{"compound": "Pt8Pd", "space_group": "I4/mmm, tetragonal", "method": "EAM (force field)", "lowest Γ-point phonon frequency excluding acoustic modes (imaginary reported as negative) [cm⁻¹]": 83.58}
{"compound": "BaAgSn", "space_group": "P4/nmm, tetragonal", "method": "PBEsol+SOC", "lowest Γ-point phonon frequency excluding acoustic modes (imaginary reported as negative) [cm⁻¹]": 35.24}
{"compound": "Rh7In3", "space_group": "C2/m, monoclinic", "method": "DFT (PBEsol)", "lowest Γ-point phonon frequency excluding acoustic modes (imaginary reported as negative) [cm⁻¹]": 71.13}
{"compound": "MgZr3Pt2PdIn2", "space_group": "Amm2, orthorhombic", "method": "DFT (PBEsol)", "lowest Γ-point phonon frequency excluding acoustic modes (imaginary reported as negative) [cm⁻¹]": 84.43}
{"compound": "MgYPt2Si2", "space_group": "P-3m1, trigonal", "method": "DFT (PBEsol)", "lowest Γ-point phonon frequency excluding acoustic modes (imaginary reported as negative) [cm⁻¹]": 82.54}
{"compound": "Ta8Pt", "space_group": "I4/mmm, tetragonal", "method": "EAM (force field)", "lowest Γ-point phonon frequency excluding acoustic modes (imaginary reported as negative) [cm⁻¹]": 60.55}
{"compound": "ZrIrAs", "space_group": "P-62m, hexagonal", "method": "PET-MAD-S 1.6 (machine-learned potential)", "lowest Γ-point phonon frequency excluding acoustic modes (imaginary reported as negative) [cm⁻¹]": 58.28}
{"compound": "WPtNi2", "space_group": "I-4m2, tetragonal", "method": "EAM (force field)", "lowest Γ-point phonon frequency excluding acoustic modes (imaginary reported as negative) [cm⁻¹]": 117.6}
{"compound": "Pt7Ag5", "space_group": "C2/m, monoclinic", "method": "EAM (force field)", "lowest Γ-point phonon frequency excluding acoustic modes (imaginary reported as negative) [cm⁻¹]": 63.51}
{"compound": "RhGa4", "space_group": "P-421c, tetragonal", "method": "PET-OMat-S (machine-learned potential)", "lowest Γ-point phonon frequency excluding acoustic modes (imaginary reported as negative) [cm⁻¹]": 28.96}
{"compound": "CoNi2Te2", "space_group": "Ibam, orthorhombic", "method": "MACE-MPA-0 (machine-learned potential)", "lowest Γ-point phonon frequency excluding acoustic modes (imaginary reported as negative) [cm⁻¹]": 50.73}
{"compound": "Ag7Al3", "space_group": "Pmm2, orthorhombic", "method": "DFT (PBEsol)", "lowest Γ-point phonon frequency excluding acoustic modes (imaginary reported as negative) [cm⁻¹]": 25.16}
{"compound": "NbPdZn2", "space_group": "P4/mmm, tetragonal", "method": "DFT (PBEsol)", "lowest Γ-point phonon frequency excluding acoustic modes (imaginary reported as negative) [cm⁻¹]": 124.1}
{"compound": "MgZn5O6", "space_group": "C2/m, monoclinic", "method": "rigid-ion Morse (force field)", "lowest Γ-point phonon frequency excluding acoustic modes (imaginary reported as negative) [cm⁻¹]": 148.3}
{"compound": "Ba2SrMg", "space_group": "P4mm", "method": "DFT (PBEsol)", "lowest Γ-point phonon frequency excluding acoustic modes (imaginary reported as negative) [cm⁻¹]": 42.84}
{"compound": "TiPdIn", "space_group": "P-62m, hexagonal", "method": "SevenNet-l3i5 (machine-learned potential)", "lowest Γ-point phonon frequency excluding acoustic modes (imaginary reported as negative) [cm⁻¹]": 31.36}
{"compound": "BaPdInSn2", "space_group": "I4mm, tetragonal", "method": "DFT (PBEsol)", "lowest Γ-point phonon frequency excluding acoustic modes (imaginary reported as negative) [cm⁻¹]": 52.37}
{"compound": "CaLa2Zn", "space_group": "P4mm", "method": "PET-MAD-S 1.6 (machine-learned potential)", "lowest Γ-point phonon frequency excluding acoustic modes (imaginary reported as negative) [cm⁻¹]": 57.43}
{"compound": "HfNiGe2", "space_group": "P4/nmm", "method": "r2SCAN meta-GGA", "lowest Γ-point phonon frequency excluding acoustic modes (imaginary reported as negative) [cm⁻¹]": 88.35}
{"compound": "Fe7Pt6", "space_group": "R-3m, rhombohedral", "method": "DFT (PBEsol)", "lowest Γ-point phonon frequency excluding acoustic modes (imaginary reported as negative) [cm⁻¹]": 52.46}
{"compound": "BaI4", "space_group": "P-1, triclinic", "method": "SevenNet-l3i5 (machine-learned potential)", "lowest Γ-point phonon frequency excluding acoustic modes (imaginary reported as negative) [cm⁻¹]": 14.88}
{"compound": "V2W5", "space_group": "C2/m", "method": "MACE-MPA-0 (machine-learned potential)", "lowest Γ-point phonon frequency excluding acoustic modes (imaginary reported as negative) [cm⁻¹]": 113.7}
{"compound": "Zr2Ta2Rh", "space_group": "I4/mmm, tetragonal", "method": "DFT (PBEsol)", "lowest Γ-point phonon frequency excluding acoustic modes (imaginary reported as negative) [cm⁻¹]": 84.05}
{"compound": "CaPd3Au2", "space_group": "R-3m, rhombohedral", "method": "PET-OMat-S (machine-learned potential)", "lowest Γ-point phonon frequency excluding acoustic modes (imaginary reported as negative) [cm⁻¹]": 62.43}
{"compound": "Mn2Fe5Co", "space_group": "P-6m2, hexagonal", "method": "MACE-MPA-0 (machine-learned potential)", "lowest Γ-point phonon frequency excluding acoustic modes (imaginary reported as negative) [cm⁻¹]": 51.08}
{"compound": "YRuO3", "space_group": "Pnma, orthorhombic", "method": "MACE-MPA-0 (machine-learned potential)", "lowest Γ-point phonon frequency excluding acoustic modes (imaginary reported as negative) [cm⁻¹]": 58.71}
{"compound": "RhGeO4", "space_group": "Cmmm, orthorhombic", "method": "DFT (PBEsol)", "lowest Γ-point phonon frequency excluding acoustic modes (imaginary reported as negative) [cm⁻¹]": 127.9}
{"compound": "Nb3Ag2", "space_group": "I4/mmm, tetragonal", "method": "DFT (PBEsol)", "lowest Γ-point phonon frequency excluding acoustic modes (imaginary reported as negative) [cm⁻¹]": 109.9}
{"compound": "Pt2Ag3", "space_group": "R-3m, rhombohedral", "method": "EAM (force field)", "lowest Γ-point phonon frequency excluding acoustic modes (imaginary reported as negative) [cm⁻¹]": 37.68}
{"compound": "LaPdGa", "space_group": "P-62m", "method": "PET-OMat-S (machine-learned potential)", "lowest Γ-point phonon frequency excluding acoustic modes (imaginary reported as negative) [cm⁻¹]": 65.38}
{"compound": "Ba3Al2GeSi", "space_group": "Imm2, orthorhombic", "method": "DFT (PBEsol)", "lowest Γ-point phonon frequency excluding acoustic modes (imaginary reported as negative) [cm⁻¹]": 51.62}
{"compound": "SrCaPtAl", "space_group": "R3m, rhombohedral", "method": "MACE-MPA-0 (machine-learned potential)", "lowest Γ-point phonon frequency excluding acoustic modes (imaginary reported as negative) [cm⁻¹]": 80.77}